Computed values

Within ωB97X-D3(BJ), gaseous Ta(NtBu)(NEtMe)⁺ (doublet, rearranged, cation of: (tert-butylimido)(ethylmethylamido)tantalum) is found to have a minimum internuclear distance r_min(Ta–N) of 1.729 Å. Within ωB97X-D3(BJ), gaseous Ta(NtBu)(NMe2) (name: (tert-butylimido)(dimethylamido)tantalum) is found to have a shortest Ta–N bond length (central atom to ligand) of 1.743 Å, a maximum Ta–N distance (central atom to ligand) of 1.943 Å and a θ_N-Ta-N of 108 deg. Within ωB97X-D3(BJ), gaseous Ta(NtBu)(NMe2)3 (name: (tert-butylimido)tris(dimethylamido)tantalum) is found to have a shortest Ta–N bond length (central atom to ligand) of 1.771 Å, a maximum Ta–N distance (central atom to ligand) of 2.004 Å, a smallest ∠(N–Ta–N) of 109 deg and a maximum N-Ta-N angle of 110 deg. TaN (space group Fm-3m) (under (110)[1-10] shear, all other stress components relaxed) was studied in r2SCAN meta-GGA (remark: in r2SCAN the structure is unstable, or nearly so, even before it's strained), where its shortest Ta–N bond length at peak stress among bonds present in the unstrained crystal equals 2.11 Å and its maximum Ta–N bond length at peak stress (bonds as defined in the unstrained crystal) equals 2.39 Å.